Calculated properties

At the PBEsol level, orthorhombic Ge$_{2}$Sb$_{2}$O (Cmc2$_{1}$) shows a lowest optical phonon at the zone centre (negative if imaginary) of 32.16 cm⁻¹.